PdCuAu4 in C2/m, #12 was studied in DFT-r2SCAN, where its CIE L* equals 83, its a* equals 1, its b* coordinate in CIELAB colour space equals 9 and its C*ab equals 9.